HSE06 hybrid DFT gives the (010) surface of TaW2Mo (Imm2) (11.2 Å film) a calculated E_gap of 0.00 eV.
HSEsol predicts that In3Al3SeSTe4 (Cm) has a calculated E_gap of 1.89 eV.